compound & space group & case & theory & surface energy per unit area [J/m²] \\
\hline
CaSnO3 & R-3 & (01-12) surface & DFT (r2SCAN) & 1.14 \\